According to r2SCAN+rVV10, Ru_2 cluster on 1L-MoTe2 (remark: this method missed its lab check; reactions weren't searched for, so a lower one may exist) has an energy of the surface-bond-breaking configuration relative to the lowest-energy intact configuration of -4.48 eV.

According to r2SCAN+rVV10, W_3 adsorbed on TMS-functionalized α-cristobalite SiO2(101) (2.4 O-TMS and 2.4 OH groups per nm²) (remark: this method missed its lab check; reactions weren't searched for, so a lower one may exist) has an energy of the surface-bond-breaking configuration relative to the lowest-energy intact configuration of -3.82 eV.

At the r2SCAN+rVV10 level, Ir_4 on TiN(111):NH, with NH in all sites of the next N layer (remark: an idealized termination; this method missed its lab check; reactions weren't searched for, so a lower one may exist) shows an energy of the surface-bond-breaking configuration relative to the lowest-energy intact configuration of -3.39 eV.

At the r2SCAN+rVV10 level, a 4-atom Mn cluster on Ru(0001), with a full layer of H in fcc hollows (remark: this method missed its lab check; reactions weren't searched for, so a lower one may exist) shows an energy of the surface-bond-breaking configuration relative to the lowest-energy intact configuration of -1.13 eV.

At the GGA-PBEsol level, Nb_6 on clean tetragonal W2N(001) (β-Mo2N structure) (remark: the surface is metastable, as it has a lower form; the same calculation in r2SCAN+rVV10 missed its lab check; reactions weren't searched for, so a lower one may exist) shows an energy of the surface-bond-breaking configuration relative to the lowest-energy intact configuration of -0.65 eV.

At the r2SCAN+rVV10 level, the Cu_n cluster (n = 4) on Si(100)-(2×1) precovered with one NH2 + H pair per dimer, all NH2 on a single side of the dimer row (remark: this method missed its lab check; reactions weren't searched for, so a lower one may exist) shows an energy of the surface-bond-breaking configuration relative to the lowest-energy intact configuration of -1.26 eV.